Simulation summary

HSE06 hybrid DFT gives Cs2OsI2Cl4 (I4/mmm, no. 139) a theoretical band gap of 1.3 eV.
r2SCAN+rVV10 gives PaSnCl6 (R-3) a Pa 6d electron count per atom (filled states) of 2.1, a Pa 5f electron count per atom (filled states) of 1.8, a centroid of the occupied Pa 5f PDOS (E$_{VBM}$ = 0) of -1.49 eV, a Sn 5s electron count per atom (filled states) of 1.9, a centroid of the occupied Sn 5s PDOS (E$_{VBM}$ = 0) of -6.06 eV and a Sn 5p electron count per atom (filled states) of 1.2.
r2SCAN meta-GGA predicts that tetragonal Hf$_{2}$TiPdN (#123) has an interband part of Im ε(ω) at a photon energy of 3 eV of 12 and an interband part of Im ε(ω) at a photon energy of 5 eV of 9.8.
r2SCAN+U+rVV10 predicts that TlNiIrCl6 (P312, no. 149) has a distance between the nearest iridium and chlorine atoms of 2.35 Å, a distance between the nearest nickel and chlorine atoms of 2.41 Å and a distance between the nearest thallium and chlorine atoms of 3.14 Å.
HSE06 hybrid DFT gives triclinic Ag$_{2}$CuPO$_{4}$ (#1) a theoretical minimum vertical gap between the valence and conduction bands of 2.22 eV and a theoretical band gap with SOC of 1.60 eV.
r2SCAN meta-GGA predicts that hexagonal SrZnSi (#187) has a mean Bader effective charge Q$_{B}$ of Sr of 1.39 e, a mean Bader effective charge Q$_{B}$ of Zn of -0.31 e and a mean Bader effective charge Q$_{B}$ of Si of -1.08 e.
r2SCAN+rVV10 predicts that orthorhombic Ba$_{3}$Sb$_{2}$F (#63) has a colour parameter L* of 61, a CIELAB a* of -6, a CIELAB b* of 0.00 and a C* (CIELAB color) of 6.
r2SCAN meta-GGA predicts that VPd5P (P4/mmm) has a V 3d electron count per atom (filled states) of 3.6, a vanadium 3d band centre (filled states only, Fermi level at zero) of -1.80 eV, a Pd 4d electron count per atom (filled states) of 9.2, a palladium 4d band centre (filled states only, Fermi level at zero) of -3.54 eV, a P 3p electron count per atom (filled states) of 3.5 and a phosphorus 3p band centre (filled states only, Fermi level at zero) of -5.57 eV.
HSE06 hybrid DFT gives tetragonal FeClF (#131) a theoretical band gap of 4.3 eV.
HSE06 hybrid DFT gives Co2Ti3W(PO4)6 (R3) a theoretical minimum vertical gap between the valence and conduction bands of 1.19 eV.
r2SCAN meta-GGA predicts that orthorhombic CrMn$_{2}$Co$_{3}$ (#65) has a magnetization M of 1.8 μB per atom.
r2SCAN shifted to the HSE06 gap gives orthorhombic K$_{3}$GaH$_{6}$ (#36) a real part of the refractive index for E ∥ a at 589 nm of 1.69, a n$_{b}$(589 nm) of 1.69 and an index of refraction along c at a wavelength of 589 nm of 1.68.
r2SCAN meta-GGA gives monoclinic CoNi$_{2}$ (#12) a zz component of the Co electric-field-gradient tensor in its principal axis system of 0.71 ×10²¹ V/m², an asymmetry parameter of the electric field gradient at Co of 0.28, an abs(C$_{Q}$) for Co of 7.22 MHz and a Co NQR frequency ν$_{NQR}$ (highest line) of 1.53 MHz.
r2SCAN meta-GGA gives LiBaPuS3 (Cmcm) a hole effective mass along a of 0.57 m_e and a hole effective mass along b of 3.5 m_e.
r2SCAN meta-GGA predicts that monoclinic TiPd$_{2}$Cu$_{2}$ (#12) has a density of states at the Fermi level of 0.50 per eV per atom.
HSE06 hybrid DFT predicts that monoclinic CsRbAgP (#11) has a theoretical minimum vertical gap between the valence and conduction bands of 1.66 eV and a theoretical band gap with SOC of 1.65 eV.
r2SCAN meta-GGA gives Mn2Rh3Si (Cmmm) a μ_0M_s of 1.34 T and a spin polarization at the Fermi level of 31 %.
HSE06 hybrid DFT gives UN2 (Fm-3m) a theoretical band gap of 1.5 eV.
r2SCAN with spin–orbit coupling predicts that monoclinic C$_{3}$H$_{4}$F$_{3}$NO (#14) has a VB spin splitting of 0.00 meV, a k-linear spin-splitting coefficient of the valence band of 0.00 eV Å, a spin-orbit-induced spin splitting in the conduction band of 0.00 meV and a conduction band spin splitting parameter α$_{c}$ of 0.00 eV Å.
r2SCAN+rVV10 gives tetragonal Ba$_{2}$Sr$_{2}$Bi$_{2}$O (#139) a B/G ratio of 1.55, a longitudinal speed of sound of 3.47 km s⁻¹, a transverse sound velocity of 2.04 km s⁻¹, an average sound speed v$_{avg}$ of 2.26 km s⁻¹, a T$_{Debye}$ of 209 K and a κ$_{min}$ of 0.40 W/mK.
r2SCAN+U predicts that rhombohedral Sr$_{2}$FeRhO$_{6}$ (#148) has a Fe 3d electron count per atom (filled states) of 5.7, an iron 3d band centre (filled states only, Fermi level at zero) of -5.98 eV, a Rh 4d electron count per atom (filled states) of 6.7, a rhodium 4d band centre (filled states only, Fermi level at zero) of -4.40 eV, an O 2p electron count per atom (filled states) of 5.1 and an oxygen 2p band centre (filled states only, Fermi level at zero) of -3.00 eV.
r2SCAN meta-GGA predicts that orthorhombic Y$_{3}$MoC$_{3}$ (#63) has a magnetization M of 0.1 μB per atom.
r2SCAN meta-GGA predicts that orthorhombic Mg$_{5}$Pd$_{6}$Ga (#71) has a width of the photon-energy range with hyperbolic dispersion of 0.00 eV and a mean ε2 over 800–2500 nm (interband only, no Drude term) of 17.
r2SCAN meta-GGA gives monoclinic CaMg$_{2}$Au$_{8}$ (#12) a ΔH$_{f}$ of -0.5 eV/atom.